Calculated properties

| formula | case | theory | remark | result |
|---|---|---|---|---|
| step in which adsorbed MoI4 and adsorbed SiCl3 react to give adsorbed MoI3 and adsorbed SiCl3I on Si-terminated Mo3Si(110) | - | optB88-vdW//rev-vdW-DF2 | the same calculation in rev-vdW-DF2 missed its lab check | transition-state energy relative to the separately adsorbed reactants 0.69 eV |
| hydroxylated cubic bixbyite In2O3(111) with 3.4 bridging OH groups per nm² | reaction O-H* + SnMe4 → O-SnMe3* + CH4 (first ligand exchange), 1.78 nm² surface cell | rev-vdW-DF2//r²SCAN+rVV10 | r2SCAN+rVV10 missed its lab check on barriers | activation barrier from the adsorbed state 1.14 eV; transition state energy with respect to the isolated reactants 0.59 eV; reverse activation barrier measured from the adsorbed final state 1.44 eV; overall energy barrier including desorption (largest rise from any state to a later one) 1.14 eV |